Calculated properties

Formula  Symmetry  Case  Theory  Remark  Result
bare (0001) face of ruthenium  -  inhibitor layer of butanal (bound by butanal → C4H7O* + ½ H2), 1.57 nm² cell, 0.6 molecules per nm²  r²SCAN+rVV10  -  mean carbon-ruthenium bond length to the surface 2.28 Å; mean oxygen-ruthenium bond length to the surface 2.20 Å; Bader charge of the largest adsorbed moiety of a molecule, averaged over the molecules -0.63 e; change in surface dipole moment per simulation cell from the uninhibited surface (positive when its positive end faces outward) 0.44 e Å
monoclinic P21/c ZrO$_{2}$ with 3.12% cation-site Mg doping and 1.56% of O sites vacant for charge compensation  -  clamped to the polar phase's (001) plane at 0% biaxial strain, in its own lowest orientation, one quasi-random Zr31MgO63 cell  DFT-LDA  not checked against measurements  smallest pseudocubic lattice constant 5.014 Å; intermediate edge length of the pseudocubic cell 5.203 Å; longest pseudocubic lattice parameter 5.244 Å
YMgZn  No. 189  r2SCAN structure  PBEsol + Boltzmann transport with a constant mean free path  the same calculation in r2SCAN missed its lab check; so anisotropic that a polycrystal's value can lie far from the mean  ordinary R$_{H}$ at 295 K (H ∥ a, low-field limit, negative if electron-like) -0.022 ×10⁻¹⁰ m³/C; normal Hall coefficient at 295 K in a weak magnetic field parallel to c (negative for n-type conduction) 17.5 ×10⁻¹⁰ m³/C; direction-averaged initial slope dρ_H/dB of the ordinary Hall resistivity at 295 K (negative if electron-like) 5.81 ×10⁻¹⁰ m³/C
non-crystalline In–Ga–Zn oxide with [In]:[Ga]:[Zn] = 4:2:3  -  Zn atom (neighbours O at 1.92, 1.96, 1.99 and 2.02 Å; nearest metal Ga at 3.07 Å; 2.33 Å from the defect) at an O vacancy (charge +1; the missing O was bonded to 1 In, 1 Ga and 1 Zn; nearest metals Ga at 1.9 Å, Zn at 2.3 Å, In at 2.6 Å, Zn at 3.0 Å and In at 3.5 Å)  r2SCAN meta-GGA  a learned potential made the glass; it may ionize in a larger cell; this form is never the stable one in HSE06  integrated s spin density within the atom's PAW sphere -0.001 electrons; α minus β p-electron population in the atom's PAW sphere 0.003 electrons; net spin of d character in the atom's projector augmented-wave sphere 0.010 electrons
IrHCl₂ + Cl⁻ channel of DEA to gaseous IrHCl₃  -  -  r²SCAN-D4//ωB97X-D3(BJ)  not checked against measurements  0 K thermochemical limit for the reaction -1.01 eV
hydroxylated α-Al$_{2}$O$_{3}$(0001) surface with 15.3 bridging OH groups per nm²  -  surface Al atom (bonded to 5 O; 1.4 Å below the adsorbate-free surface's top heavy atom) beside intact adsorbed PF5, coverage 0.73 per nm²  r²SCAN ΔSCF on r²SCAN+rVV10 geometries  its lab check passed, but had no case like this; its calibration, in a metal, may not carry over; at best metastable, as a reacted form is lower; a bond of the surface opens  Al 2p3/2 core-electron binding energy (CEBE) from the adsorbate-free substrate's vacuum level on a scale anchored to one measured line 78.07 eV
GaAs (F-43m) with Se on 3.12% of the As sites (6.9×10²⁰ cm⁻³)  -  periodic array of neutral dopants, at the undoped r2SCAN lattice, no spin-orbit coupling  HSE06 on r²SCAN geometries  this method missed its lab check; the sampled k-points may miss some valleys  Fermi energy measured from the top of the valence band 2.000 eV; optical band gap widening 0.751 eV; conduction-electron optical mass m$_{opt}$ 0.201 m₀; unscreened Drude plasma energy 2.17 eV
interstitial O in a stack of monoclinic HfO$_{2}$(001) sandwiched between TaC(001) electrodes  -  3.9 Å inside the electrode from interface 2, 7.5×10¹³ per cm²  DFT (PBEsol)  one site in one model; not checked against measurements  formation energy with the electron reservoir at the electrode Fermi level and O$_{2}$ molecules as the atomic reservoir 1.07 eV